Simulation summary

[DFT (PBEsol)] Ti diffusion along the coincidence interface of Mo(110) with Ti-terminated TiN(111), matched at 14:13 surface cells, rotated by 0.8°, TiN strained by 0.2% and -2.7% (remark: the same calculation in r2SCAN missed its lab check; an idealized interface): migration barrier of the pair of substitutional Ti and a vacancy on Mo sites (along [-111]) = 1.39 eV, migration barrier of the pair of substitutional Ti and a vacancy on Mo sites (along [1-12]) = 1.39 eV